- orthorhombic Ga<sub>5</sub>NP<sub>3</sub>As (space group Imm2, no. 44): GFN1-xTB (tight binding) frequency of the lowest Γ-point optical mode (negative values denote imaginary frequencies) 58.03 1/cm
- tetragonal LuPd<sub>2</sub>Si<sub>2</sub> (space group I4/mmm, no. 139): SCAN density of states within about 0.2 eV of the Fermi energy 0.484 states/eV per atom